| Formula | Space group | Case | Method | Remark | Result |
|---|---|---|---|---|---|
| gaseous Bi(OtBu)3 | - | name: tris(tert-butoxo)bismuth | ωB97M-V//ωB97X-D3(BJ) | - | change in the cation's energy on relaxing from the neutral's geometry -0.50 eV |
| amorphous SiO2 surface with a free OH density of 1.4 nm⁻² | - | one impact of a neutral 35 eV Ar atom, incident along the normal, aimed at a point 0.1 Å from the highest Si atom, on a line that passes 1.28 Å from O at the top and 1.96 Å from H 0.1 Å above the top, slab at 0 K, at the moment of the greatest force on the projectile | PBEsol on r2SCAN geometries | not checked against measurements; one trajectory, not a mean; a learned potential made the glass | potential energy (relative to the slab at rest and the projectile far away) 15.74 eV |
| cubic Cu | Fm-3m | free-standing (111) slab, 1.86 nm thick,, 9 layers of atoms, upper face decorated with ordered oxygen adatoms (9 nm⁻²), J ∥ [10-1], T = 300 K | RPBE on rescaled r2SCAN geometries | not checked against measurements; functionals differ widely on its moments | ballistic conductance per width (Fermi level shifted by -0.2 eV) 18.4 G₀/nm; ballistic conductance per width (Fermi level shifted by -0.1 eV) 19.3 G₀/nm; ballistic conductance per width (Fermi level shifted by +0.1 eV) 18.5 G₀/nm; ballistic conductance per width (Fermi level shifted by +0.2 eV) 18.9 G₀/nm |
| bare a-Al2O3 | - | surface Al atom (bonded to 4 O; 2.4 Å below the adsorbate-free surface's top heavy atom) beside reacted SiCl4 (split into Cl2Si (on O) and 2 × Cl (on Al)), adsorbed at a surface density of 0.90 × 10¹⁴ per cm² | HSE06 ΔSCF on r2SCAN+rVV10 geometries | its lab check passed, but had no case like this; one small patch, and a learned potential made the glass; its calibration, in a metal, may not carry over; other products may be lower | core-level Al 2p3/2 binding energy (from the vacuum level of the adsorbate-free surface, calibrated to one measured line) 80.61 eV |
| cubic C | Fd-3m | Sn_C, neutral charge state | r2SCAN | - | distance from Sn to C (the 4 nearest C) 1.88 Å; stretching force constant between Sn and C (the 4 nearest C) 32.7 eV/Å² |
| L12 Ni3Si | - | r2SCAN-optimized geometry | r2SCAN | - | product ρλ of resistivity and mean free path (constant mean free path) 24.1 ×10⁻¹⁶ Ω m² |
| F-covered Ir(111) (8.8 F atoms per nm² on the terrace) | - | etch step *IrF3 + *F → IrF4(g) (the Ir is an adatom, and takes F from the terrace), lateral cell area of 1.02 nm² | r2SCAN+rVV10 | - | Bader charge of the reacting F atom at the transition state -0.57 e |
| Si-O scission by HF with H3PO4 (aqueous, SiO2 modeled as the cluster SiF3-OSiH3) | - | associative mechanism, 3 additional explicit waters, preformed etchant complex at 1 mol/L | ωB97M-V/SMD//B3LYP-D4 | this method missed its lab check; in ωB97M-V/SMD it lies below a neighboring minimum, so is no barrier from that side | Gibbs energy of the third transition state relative to the separated reactants (2 H transfers, 25 °C) 8.1 kJ/mol |
| pristine W(110) | - | C atom (in C10H9ClHf; bonded to H, 2 C and Hf; one of 7 alike) of reacted HfCp2Cl2 (split into C10H9ClHf (on W), H (on W) and Cl (on W)), adsorbed at a surface density of 0.88 × 10¹⁴ per cm² | RPBE ΔSCF on r2SCAN+rVV10 geometries | its lab check passed, but had no case like this; other products may be lower; a charge-transfer final state, so the main line may lie higher | core-level C 1s binding energy (from the Fermi level, calibrated to one measured line) 284.99 eV |
| gas-phase dissociation AlCl3(SMe2)⁺ (in loosely held pieces) → AlCl2(SMe2)⁺ + Cl | - | - | ωB97M-V//ωB97X-D3(BJ) | not checked against measurements | dissociation energy at 0 K 1.79 eV |
| (110) face of zinc-blende ZnS covered with one H2S per outermost zinc atom, with one in three molecules dissociated into SH and H | - | band of the S-H stretch of SH bonded to three Zn (2 modes per cell), lateral cell size 1.2 nm² | PBEsol | not checked against measurements; rough, from few k-points | infrared intensity (per cell, summed over both in-plane directions) 750 km/mol |
| N dangling bond (backed by two Si) near the interface of nitrided SiO2 on Si0.75Ge0.25(110) strained to Si | - | 0.3 Å into the amorphous SiO2 from interface 2, total charge 0, reaction: N-H → bare N + H in a nearby bond | r2SCAN + transition-state theory with a kT/h prefactor | one path at one site in one model; the bonds that change differ from those named; not checked against measurements | log10 of the zero-point-corrected forward rate per second (at 125 °C) -23.0; log10 of the zero-point-corrected forward rate per second (at 400 °C) -8.1; log10 of the zero-point-corrected reverse rate per second (at 125 °C) -15.0; log10 of the zero-point-corrected reverse rate per second (at 400 °C) -3.4 |
| reduced-density amorphous InGaZnO4 (ρ = 4.75 g cm⁻³) | - | O atom (bonded to 2 In, 1 Ga and 1 Zn; 2.95 Å from the defect) at an O vacancy holding one H (charge +1; as H on metal; the missing O was bonded to 2 In and 1 Ga; nearest metals Ga at 1.9 Å, In at 2.1 Å, In at 2.5 Å, Ga at 3.3 Å and In at 3.7 Å) | r2SCAN | not checked against measurements; a learned potential made the glass; without the cell's charged background, about 0.2 eV higher per unit of positive charge; with the core hole its sign may differ | initial-state O 1s binding-energy shift (relative to its element's mean in the defect-free film) 0.77 eV; initial-state O 1s binding-energy shift (relative to the same atom without the defect) 0.33 eV |
| solution-phase reaction H2O + Ge(SiH3)4 → Ge(OH)(SiH3)3 + SiH4 (solvent: water) | - | non-ionized species at 1 mol·L⁻¹ in pure water, solvent not modeled explicitly | ωB97M-V/C-PCM//B3LYP-D4 | checked against only a few measurements | Gibbs energy of reaction at 25 °C 15.9 kJ/mol |
| free-standing 2H-MoS2 monolayer containing Y_Mo beside V_S | - | - | rev-vdW-DF2 | such values missed their lab check | transition level above valence band (+1/0) -0.05 eV; transition level below conduction band (+1/0) 1.78 eV; transition level relative to the vacuum level (+1/0) -6.21 eV |
| bare, unpassivated NiSi(010) (space group No. 62, Pnma setting, b shortest) | - | - | r2SCAN on r2SCAN+rVV10 geometries | the thin slab distorts; the surface is metastable, as it has a lower form | work function 4.72 eV |